Computed values

DFT (LDA) predicts that V2PdCu in P4/mmm (+3% shear strain between [001] and [110]) has a calculated band gap of 0.0 eV.
PET-OMat-S (machine-learned potential) gives InAg₄Ba₂Si₃ in P-4m2 a volume of 24 Å³/atom.
DFT-PBEsol gives CrRh3 in Pm-3m (+1.2% uniaxial strain along [111]) a density of states within about 0.2 eV of the Fermi level of 0.920 states/eV per atom, a mean Fermi velocity of 4.898 10⁵ m/s, a spin polarisation near the Fermi level of 38.89 %, a largest spin moment on one atom of 1.703 μB, an energy relative to the unstrained cell of 2.902 meV/atom and a uniaxial stress, positive in tension of 6.093 GPa.
HISS gives CrMn₂GeS₆ in R3 a calculated band gap of 0.0 eV.
DFT (LDA) predicts that AlGa₄N₂As₃ in R3m (+2% equibiaxial strain in (0001)) has a density of states within about 0.2 eV of the Fermi level of 0.070 states/eV per atom.
PET-OMAD-S (machine-learned potential) gives IrGe in P6₃mc (remark: without LO-TO splitting) a highest zone-center phonon of 275 cm-1.
DFT-PBEsol gives Al₂CuPt in Cmme a volume of 14 Å³/atom.
DFT (r2SCAN) gives CaPbSn2O6 in P4/mmm a formation energy of -2.0 eV/atom.
optB88-vdW predicts that AlTa₂V₃ in P4/mmm (remark: doubtful: it includes the strain energy of another functional's geometry) has a formation energy of -0.1 eV/atom.
rVV10 gives Pt₂SnS₃Se₃ in P3m1 an elastic constant C33 of 36.14 GPa, an elastic constant C44 of 14.70 GPa and a Poisson's ratio (Hill average) of 0.266.
PET-MAD-S 1.6 (machine-learned potential) predicts that Sn₂Sc₆As in P-62m has a formation energy of -0.8 eV/atom.
DFT (LDA) gives Hf₂Se₃ in C2/m a calculated band gap of 0.0 eV.
HSE12s gives TaAu in P4/mmm a density of states within about 0.2 eV of the Fermi level of 0.529 states/eV per atom, a mean Fermi velocity of 7.683 10⁵ m/s, a shear modulus (Hill average) of 84.24 GPa, a Young's modulus (Hill average) of 222.9 GPa, an elastic constant C11 of 339.2 GPa and an elastic constant C12 of 134.1 GPa.
SCAN predicts that AlWZr₂ in P4/mmm has a volume of 19 Å³/atom.
hybrid DFT (HSE06) gives PtFeF₆ in P-31c (nonmagnetic calculation) a volume of 11 Å³/atom.
DFT (r2SCAN) gives Cu2CoO3 in Pmmn a reflectance at 589 nm of 30.45 %, a refractive index at 589 nm of 2.268, an extinction coefficient at 589 nm of 1.537, a refractive index at 193 nm of 1.851 and an extinction coefficient at 193 nm of 0.942.
hybrid DFT (HSE06) predicts that K3InF6 in I4/m (remark: doubtful) has a hole mass (harmonic mean over directions) of 5.429 m_e.
DFT (r2SCAN) gives FeLi₄N₂ in Immm (remark: doubtful: this method may have relaxed the cell to another structure than the given one) a lattice constant a of 3.402 Å, a lattice constant b of 5.102 Å, a lattice constant c of 9.988 Å, a density of 2.139 g/cm³ and a mean distance to the nearest neighbour of 1.924 Å.
PET-OMat-S (machine-learned potential) gives Al₃Ag₂ in I4/mmm a formation energy of 0.0 eV/atom.
MACE-MPA-0 (machine-learned potential) gives Al₇Cu₄Co in Cmm2 a volume of 14 Å³/atom.
DFT (LDA) predicts that Ge4SeS3 in Pm (Pm order with 33% unlike pairs) (remark: doubtful: it includes the strain energy of another functional's geometry) has an energy relative to the Cm order of -0.080 meV/atom.
DFT-PBEsol predicts that ZrVCN in R3m (uniaxially strained by +1% along [0001]) has a density of states within about 0.2 eV of the Fermi level of 0.429 states/eV per atom, a mean Fermi velocity of 4.115 10⁵ m/s, an energy relative to the unstrained cell of 1.315 meV/atom and a uniaxial stress, positive in tension of 4.082 GPa.
hybrid DFT (HSE06) predicts that Fe₁₃Ge₃ in Pm-3m (uniaxially strained by +0.75% along [110]) has a density of states within about 0.4 eV of the Fermi level of 0.326 states/eV per atom, a spin polarisation near the Fermi level of -28.49 % and a largest spin moment on one atom of 3.087 μB.
DFT (r2SCAN) gives Sc₂In₃N₅ in C2/m (uniaxially strained by +3% along [001]) a hole mass (harmonic mean over directions) of 0.474 m_e, an energy relative to the unstrained cell of 11.42 meV/atom and a uniaxial stress, positive in tension of 10.31 GPa.